{"formula": "Sr2Pd4As3Sb", "sg": "P-4m2", "xc": "HSE12s", "calculated VBM–CBM gap [eV]": 0.00}
{"formula": "Nb11Cr", "sg": "No. 65", "xc": "HSE12s", "calculated VBM–CBM gap [eV]": 0.00}